AlMe2(OiPr) adsorbed on bare MgO(100), 0.71 intact molecules per nm² by r2SCAN+rVV10 => shortest O_ads–Mg_surf bond distance 2.04 Å, shortest Al_ads–O_surf bond distance 1.83 Å, largest Δd(Al-O) on adsorption 0.075 Å, largest Δd(Al-C) on adsorption 0.041 Å